Calculated properties

Formula & Symmetry & Theory & Remark & ΔE_mix vs. R3m Al2PAs and R3m Al2PSb [meV per atom] \\
\hline
Al4P2SbAs & Pm, monoclinic & GGA-PBEsol & - & 11.23 \\
Al8P4Sb3As & R3m, rhombohedral & PW91 & doubtful: it includes the strain energy of another functional's geometry & 7.937 \\